Compound & Symmetry & System & Method & DOS near EF (about ±0.2 eV) [states/eV per atom] \\
\hline
WMo & Imma & (010) surface, 8.9 Å film & DFT (PBEsol) & 0.820 \\